Formula & Space group & Functional & μ_0M_s [T] & Spin polarisation at the Fermi level [%] \\
\hline
TiFeRhPt & I$\bar{4}$m2, #119 & DFT-r2SCAN & 0.63 & -48 \\